Simulation summary

ωB97M-V//r2SCAN+rVV10 predicts that CF$_3$/α-cristobalite SiO$_2$(101), surface groups: 2.4 OSiMe3 nm⁻² + 2.4 OH nm⁻² (molecular adsorption, coverage 0.61 nm⁻²) (remark: not checked against measurements; one of several forms of this termination; at best metastable, as a reacted form is lower in r2SCAN+rVV10) has an E$_{ads}$ (negative for stable adsorption) of -0.29 eV.
rev-vdW-DF2//r2SCAN+rVV10 gives N$_2$ adsorbed on hydroxylated m-HfO$_2$($\bar{1}$11), 2.3 terminal + 2.3 bridging OH nm⁻² (molecular adsorption, coverage 0.76 nm⁻²) (remark: not checked against measurements) an E$_{ads}$ (negative for stable adsorption) of -0.30 eV.
HSE06-D3//r2SCAN+rVV10 predicts that adsorbed TaF$_5$ on unpassivated Si(100) with a p(2×2) buckled-dimer reconstruction (molecular adsorption, coverage 0.85 nm⁻²) (remark: the same calculation in r2SCAN+rVV10 missed its lab check; partly dissociated, with a bond stretched by over 18%; counts from the monomer, though the vapour can be largely dimers) has an E$_{ads}$ (negative for stable adsorption) of -1.78 eV.
ωB97M-V//r2SCAN+rVV10 predicts that InMe2(OiPr) adsorbed on hydroxylated α-Al2O3(0001), with 15.3 bridging OH per nm² (molecular adsorption, coverage 0.73 nm⁻²) (remark: not checked against measurements; counts from the monomer, though the vapour can be largely dimers) has an E$_{ads}$ (negative for stable adsorption) of -2.04 eV.